Computed values

CaScPt2Al [I-4m2, No. 119] | PET-OMAD-S (machine-learned potential) | bulk modulus K 100 GPa
In4LaY [F-43m, No. 216] | WC | bulk modulus K 65 GPa
LaFeNiSi2 [I-4m2] | DFT-PBEsol | bulk modulus K 129 GPa
LiPdP [F-43m] | DFT-HSE06 | bulk modulus K 101 GPa